In3Ga3B2N8 (space group Cm) was studied in GGA-PBE, where its mean distance from B to its 4 nearest neighbours equals 1.932 Å. GaBAl6P8 (space group P1, triclinic) was studied in r²SCAN, where its mean distance from B to its 4 nearest neighbours equals 2.076 Å. Within GGA-PBE, BAl3N4 (space group Cm) is found to have a mean distance from B to its 4 nearest neighbours of 1.697 Å. Within GGA-PBE, Ga3Al2BP6 (space group Cm, monoclinic) is found to have a mean distance from B to its 4 nearest neighbours of 2.050 Å and a mean distance from Al to its 4 nearest neighbours of 2.400 Å.